According to r²SCAN with HSE06's shift, amorphous Ga0.63Zn0.32Sn0.05O1.36 (remark: a learned potential made the glass) has a refractive index at 633 nm of 1.930.

According to r²SCAN with HSE06's shift, amorphous silicon-nitrogen-hydrogen (69 at.% Si, 9 at.% N and 22 at.% H, 2.004 g/cc) (remark: a learned potential made the glass; this method failed a lab check: refractive index) has a refractive index at 633 nm of 3.457.

At the r²SCAN with HSE06's shift level, amorphous In0.53Ga0.36Zn0.11Ox (remark: a learned potential made the glass) shows a refractive index at 633 nm of 2.038.

At the r²SCAN with HSE06's shift level, amorphous In0.6Zn0.32Al0.08O1.34 (remark: a learned potential made the glass) shows a refractive index at 633 nm of 2.082.

At the r²SCAN with HSE06's shift level, amorphous Zn0.62In0.27Sn0.11Ox (remark: a learned potential made the glass) shows a refractive index at 633 nm of 2.139.

At the r²SCAN with HSE06's shift level, amorphous Zn53In27Si20 oxide (remark: a learned potential made the glass) shows a refractive index at 633 nm of 1.926.

According to r²SCAN with HSE06's shift, amorphous Sn0.44Zn0.36In0.2Ox (remark: a learned potential made the glass) has a refractive index at 633 nm of 2.075.

According to r²SCAN with HSE06's shift, amorphous Zn0.64Zr0.25Ga0.11O1.3 (remark: a learned potential made the glass) has a refractive index at 633 nm of 2.039.

According to r²SCAN with HSE06's shift, amorphous In0.37Hf0.25Ga0.2Zn0.18O1.54 (remark: a learned potential made the glass) has a refractive index at 633 nm of 2.025.

According to r²SCAN with HSE06's shift, amorphous Zn0.57In0.25Ga0.18Ox (remark: a learned potential made the glass) has a refractive index at 633 nm of 2.083.

According to r²SCAN with HSE06's shift, amorphous Zn0.41Ga0.3In0.29Ox (remark: a learned potential made the glass) has a refractive index at 633 nm of 2.042.

At the r²SCAN with HSE06's shift level, amorphous In0.8Al0.11Sn0.09O1.55 (remark: a learned potential made the glass) shows a refractive index at 633 nm of 2.072.

At the r²SCAN with HSE06's shift level, amorphous Zn0.28Hf0.14Te0.58O1.72 (remark: a learned potential made the glass) shows a refractive index at 633 nm of 2.128.

According to r²SCAN with HSE06's shift, amorphous Zn0.36Ga0.25Si0.25Sn0.14O1.52 (remark: a learned potential made the glass) has a refractive index at 633 nm of 1.821.

According to r²SCAN with HSE06's shift, amorphous Sn0.46Al0.32In0.22O1.73 (remark: a learned potential made the glass) has a refractive index at 633 nm of 1.966.

At the r²SCAN with HSE06's shift level, amorphous Sn0.68In0.21Zn0.11Ox (remark: a learned potential made the glass) shows a refractive index at 633 nm of 2.106.

At the r²SCAN with HSE06's shift level, amorphous Si48B29H23 at 2.258 g/cm³ (remark: a learned potential made the glass; this method failed a lab check: refractive index) shows a refractive index at 633 nm of 3.644.

At the r²SCAN with HSE06's shift level, amorphous Sn52Ga23In19Zr6 oxide (remark: a learned potential made the glass) shows a refractive index at 633 nm of 2.050.

According to r²SCAN with HSE06's shift, amorphous In0.35Mg0.29Sn0.23Hf0.13O1.54 (remark: a learned potential made the glass) has a refractive index at 633 nm of 1.994.

According to r²SCAN with HSE06's shift, amorphous Si-C (9 at.% C, balance Si, 2.246 g/cc) (remark: a learned potential made the glass; this method failed a lab check: refractive index) has a refractive index at 633 nm of 4.209.

According to r²SCAN with HSE06's shift, amorphous In0.65Zn0.18Si0.17O1.5 (remark: a learned potential made the glass) has a refractive index at 633 nm of 1.992.

According to r²SCAN with HSE06's shift, (SnO2)0.611(GeO2)0.278(In2O3)0.111 glass (remark: a learned potential made the glass) has a refractive index at 633 nm of 2.016.

According to r²SCAN with HSE06's shift, amorphous Ga0.3In0.29Sn0.29Zn0.12O1.59 (remark: a learned potential made the glass) has a refractive index at 633 nm of 2.051.

According to r²SCAN with HSE06's shift, amorphous Zn0.75W0.14In0.11O1.33 (remark: a learned potential made the glass) has a refractive index at 633 nm of 2.052.